BLYP+SOC predicts that PuRhIn [P-62m] (remark: not the ground state) has a DOS within ~0.2 eV of EF of 2.166 states/eV per atom, a maximum local spin moment of 4.631 μB and a maximum absolute local orbital moment of 2.582 μB.
DFT-PBEsol predicts that CuNiRh4 [P3m1] has a DOS within ~0.2 eV of EF of 1.498 states/eV per atom, a spin polarization near the Fermi level of -8.93 % and a maximum local spin moment of 0.724 μB.
rev-vdW-DF2 gives MoSn2Te8W [P3m1] an average volume per atom of 28 Å³/atom.
TASK predicts that Cu2GeP2 [I-42d] has a calculated band gap Eg of 0.0 eV.